## monoclinic HfO2 (P2_1/c, monoclinic), Bi_Hf, charge 0, spin 1/2, about C1 symmetry, nucleus: Hf with 7 O at 2.03 to 2.24 Å, 3.93 Å from the atom with the most spin
HSE results
remark: this charge is never the stable one; the isotropic part lacks core polarization
A_iso(¹⁷⁷Hf): 5.27 MHz
¹⁷⁷Hf anisotropic hyperfine parameter b (A∥ = a + 2b): 1.14 MHz